Computed values

Calculations on the reaction O-H* + Ru(EtCp)2 → O-Ru(EtCp)* + EtCpH (Ru(EtCp)2 = bis(ethylcyclopentadienyl)ruthenium) at a full inhibitor layer of butyl(dimethylamino)dimethylsilane (bound by SiMe2(nBu)(NMe2) + H* → SiC6H15* + C2H7N; 2.1 per nm²), less one molecule per cell, on amorphous SiO2 with 4.1 OH per nm² (1.45 nm² cell, gas at 10 Pa) with transition-state theory on ωB97M-V//r²SCAN+rVV10 (remark: not checked against measurements; one patch of a glass that a learned potential made; the separated products may be too high; the slab has a lower form; with estimated vibrations) yield an Ea,des of the gaseous product at 250 °C (Arrhenius) of 1.30 eV and a log10 of the first-order rate constant for desorption of the gaseous product in s⁻¹ at 250 °C of 4.3. With transition-state theory on r²SCAN+rVV10, we obtain for the reaction O-H* + Hf(OiPr)4 → O-Hf(OiPr)3* + iPrOH (Hf(OiPr)4 = tetraisopropoxohafnium) on β-Si3N4(0001) with 6.0 OH/nm² and 6.0 NH/nm² (1.50 nm² cell, gas at 10 Pa) (remark: not checked against measurements; the slab has a lower form) an Ea,des of the gaseous product at 250 °C (Arrhenius) of 0.83 eV, a log10 of the pre-exponential factor for product desorption in s⁻¹ at 250 °C of 18.6 and a log10 of the first-order rate constant for desorption of the gaseous product in s⁻¹ at 250 °C of 10.6. With transition-state theory on r²SCAN+rVV10, we obtain for the reaction C6H13S* + H2O → HexSH + OH* at a full inhibitor layer of hexanethiol (bound by HexSH → C6H13S* + ½ H2; 5.7 per nm²) on bare Ru(0001) surface (1.57 nm² cell, gas at 10 Pa) (remark: this method missed its lab check on layers' densities and losses) an Ea,des of the gaseous product at 250 °C (Arrhenius) of 1.69 eV, a log10 of the pre-exponential factor for product desorption in s⁻¹ at 250 °C of 19.3 and a log10 of the first-order rate constant for desorption of the gaseous product in s⁻¹ at 250 °C of 3.0. Calculations on the reaction OH* + H2 → H* + H2O on TiN(111) + 1 ML O (next-layer N sites) + 1/3 ML H (on O) (0.93 nm² cell, gas at 10 Pa) with transition-state theory on rev-vdW-DF2//r²SCAN+rVV10 (remark: not checked against measurements) yield an Ea,des of the gaseous product at 250 °C (Arrhenius) of 0.49 eV and a log10 of the first-order rate constant for desorption of the gaseous product in s⁻¹ at 250 °C of 10.8. With transition-state theory on r²SCAN+rVV10, we obtain for the reaction [C6H6N]* + HfCp2Cl2 → Cl* + [C6H6N]Hf(C5H5)2Cl (HfCp2Cl2 = dichlorobis(cyclopentadienyl)hafnium) at a full inhibitor layer of aniline (bound by aniline → C6H6N* + ½ H2; 5.4 per nm²), less one molecule per cell, on bare Cu(111) surface (1.48 nm² cell, gas at 10 Pa) (remark: not checked against measurements; a surface atom is drawn up, over an unknown barrier; with estimated vibrations) an Ea,des of the gaseous product at 250 °C (Arrhenius) of 1.13 eV, a log10 of the pre-exponential factor for product desorption in s⁻¹ at 250 °C of 18.7 and a log10 of the first-order rate constant for desorption of the gaseous product in s⁻¹ at 250 °C of 7.8. With transition-state theory on ωB97M-V//r²SCAN+rVV10, we obtain for the reaction O-H* + Ru(EtCp)2 → O-Ru(EtCp)* + EtCpH (Ru(EtCp)2 = bis(ethylcyclopentadienyl)ruthenium) at a full inhibitor layer of bis(dimethylamino)dimethylsilane (bound by SiMe2(NMe2)2 + H* → SiC4H12N* + C2H7N; 1.7 per nm²) on amorphous HfO2 with 6.7 OH per nm² (1.19 nm² cell, gas at 10 Pa) (remark: not checked against measurements; a surface atom is drawn up, over an unknown barrier; one patch of a glass that a learned potential made; the separated products may be too high; with estimated vibrations) an Ea,des of the gaseous product at 250 °C (Arrhenius) of 0.80 eV and a log10 of the first-order rate constant for desorption of the gaseous product in s⁻¹ at 250 °C of 11.0. Calculations on the reaction O-H* + MoO2Br2 → O-MoO2Br* + HBr on Cu2O(100) with 5.6 bridging OH per 100 Å² (model for the native oxide on copper) (1.43 nm² cell, gas at 10 Pa) with transition-state theory on r²SCAN+rVV10 (remark: not checked against measurements) yield an Ea,des of the gaseous product at 250 °C (Arrhenius) of 0.40 eV, a log10 of the pre-exponential factor for product desorption in s⁻¹ at 250 °C of 14.9 and a log10 of the first-order rate constant for desorption of the gaseous product in s⁻¹ at 250 °C of 11.1. Calculations on the reaction OH* + BuSH → SBu* + H2O (BuSH = butanethiol) on a-Ta2O5 (4.7 OH/nm²) (1.27 nm² cell, gas at 10 Pa) with transition-state theory on HSE06-D3(BJ)//r²SCAN+rVV10 (remark: not checked against measurements; one patch of a glass that a learned potential made; the slab has a lower form) yield an Ea,des of the gaseous product at 250 °C (Arrhenius) of 0.57 eV and a log10 of the first-order rate constant for desorption of the gaseous product in s⁻¹ at 250 °C of 10.5. With transition-state theory on optB88-vdW//r²SCAN+rVV10, we obtain for the reaction Si-H* + HfI4 → Si-I* + HfHI3 on Si(100)-(2×1) with H-Si-Si-H surface dimers (one H per dimer atom) (1.18 nm² cell, gas at 10 Pa) (remark: not checked against measurements) an Ea,des of the gaseous product at 250 °C (Arrhenius) of 0.82 eV and a log10 of the first-order rate constant for desorption of the gaseous product in s⁻¹ at 250 °C of 10.4. With transition-state theory on r²SCAN+rVV10, we obtain for the reaction O-H* + MoOF4 → O-MoOF3* + HF at a full inhibitor layer of acetylacetone (enol) (bound by Hacac + OH* → C5H7O2* + H2O; 3.6 per nm²), less one molecule per cell, on a-Al2O3 (7.2 OH/nm²) (1.11 nm² cell, gas at 10 Pa) (remark: not checked against measurements; one patch of a glass that a learned potential made; the slab has a lower form; with estimated vibrations) an Ea,des of the gaseous product at 400 °C (Arrhenius) of 0.36 eV, a log10 of the pre-exponential factor for product desorption in s⁻¹ at 400 °C of 14.2 and a log10 of the first-order rate constant for desorption of the gaseous product in s⁻¹ at 400 °C of 11.5. Calculations on the reaction O-H* + MoO2Cl2 → O-MoO2Cl* + HCl at a full inhibitor layer of 3-hexyne (bound by hexyne + H* → C6H11*; 2.7 per nm²) on a-TiO2 (4.1 OH/nm²) (1.46 nm² cell, gas at 10 Pa) with transition-state theory on HSE06-D3(BJ)//r²SCAN+rVV10 (remark: not checked against measurements; one patch of a glass that a learned potential made; the separated products may be too high; with estimated vibrations) yield an Ea,des of the gaseous product at 400 °C (Arrhenius) of 0.39 eV and a log10 of the first-order rate constant for desorption of the gaseous product in s⁻¹ at 400 °C of 12.1. With transition-state theory on HSE06-D3(BJ)//r²SCAN+rVV10, we obtain for the reaction [C4H10O3P]H* + Ru(EtCp)2 → [C4H10O3P]Ru(EtCp)* + EtCpH (Ru(EtCp)2 = bis(ethylcyclopentadienyl)ruthenium) at a full inhibitor layer of butylphosphonic acid (bound by BuPO3H2 + OH* → PC4H10O3* + H2O; 4.5 per nm²), less one molecule per cell, on hydroxylated ZrO2(-111) in the monoclinic phase, with 4.5 bridging OH/nm² (1.33 nm² cell, gas at 10 Pa) (remark: not checked against measurements; the reference layer relaxed to a lower form; with estimated vibrations) an Ea,des of the gaseous product at 250 °C (Arrhenius) of 0.91 eV and a log10 of the first-order rate constant for desorption of the gaseous product in s⁻¹ at 250 °C of 7.6. Calculations on the reaction [C6H6N]* + HfCl4 → Cl* + [C6H6N]HfCl3 at a full inhibitor layer of aniline (bound by aniline → C6H6N* + ½ H2; 4.3 per nm²), less one molecule per cell, on pristine NiAl(110) (0.92 nm² cell, gas at 10 Pa) with transition-state theory on r²SCAN+rVV10 (remark: not checked against measurements; with estimated vibrations) yield an Ea,des of the gaseous product at 250 °C (Arrhenius) of 0.98 eV, a log10 of the pre-exponential factor for product desorption in s⁻¹ at 250 °C of 17.8 and a log10 of the first-order rate constant for desorption of the gaseous product in s⁻¹ at 250 °C of 8.4. With transition-state theory on optB88-vdW//r²SCAN+rVV10, we obtain for the reaction [C5H13O2Si]* + Mo(CO)6 → [C5H13O2Si]Mo(CO)5* + CO at a full inhibitor layer of trimethoxy(propyl)silane (bound by Si(nPr)(OMe)3 → SiC5H13O2* + CH2O* + ½ H2; 2.0 per nm²) on bare Mo(110) (1.54 nm² cell, gas at 10 Pa) (remark: not checked against measurements; with estimated vibrations) an Ea,des of the gaseous product at 250 °C (Arrhenius) of 1.88 eV and a log10 of the first-order rate constant for desorption of the gaseous product in s⁻¹ at 250 °C of -0.5. Calculations on the reaction MoCl4* + H2 → MoHCl3* + HCl on wurtzite CoO(0001) with 5.7 bridging OH per nm² (a model of cobalt's native oxide), carrying the product of MoCl5 → MoCl4* + Cl* (1.40 nm² cell, gas at 10 Pa) with transition-state theory on r²SCAN+rVV10 (remark: not checked against measurements; other bonds change too; the precursor's own reaction is doubtful) yield an Ea,des of the gaseous product at 250 °C (Arrhenius) of 0.84 eV, a log10 of the pre-exponential factor for product desorption in s⁻¹ at 250 °C of 15.6 and a log10 of the first-order rate constant for desorption of the gaseous product in s⁻¹ at 250 °C of 7.5. With transition-state theory on r²SCAN+rVV10, we obtain for the reaction O-H* + Mo(NtBu)2(NMe2)2 → O-Mo(NtBu)2(NMe2)* + HNMe2 (Mo(NtBu)2(NMe2)2 = bis(tert-butylimido)bis(dimethylamido)molybdenum) on amorphous WO3 slab with a surface OH density of 4.1 per nm², modeling the native oxide on tungsten (1.46 nm² cell, gas at 10 Pa) (remark: not checked against measurements; a structure isn't fully relaxed; an upper limit; one patch of a glass that a learned potential made; other bonds change too; the product isn't quite the equation's) an Ea,des of the gaseous product at 250 °C (Arrhenius) of 1.33 eV, a log10 of the pre-exponential factor for product desorption in s⁻¹ at 250 °C of 19.9 and a log10 of the first-order rate constant for desorption of the gaseous product in s⁻¹ at 250 °C of 7.1.